Simulation summary

With DFT (PBE), we obtain for CsAuCuCl3 [Ama2] a lowest optical phonon at the zone centre (negative if imaginary) of 18.67 cm⁻¹.
Calculations on a two-dimensional crystal of Zr2SSe3 with HSE06 hybrid DFT yield a computed band gap of 1.41 eV.
Calculations on TlRbNiF4 [I4mm] with DFT (PBEsol) (remark: doubtful) yield a mean electron mass of 1.56 m_e.
Calculations on Ca2ZnH6 [I4/mmm] with PET-OMAD-S (machine-learned potential) yield a shear modulus (Hill average) of 35.15 GPa, a Young's modulus (Hill average) of 85.87 GPa, an elastic constant C11 of 120.9 GPa, an elastic constant C12 of 3.45 GPa, an elastic constant C13 of 34.04 GPa and an elastic constant C33 of 78.36 GPa.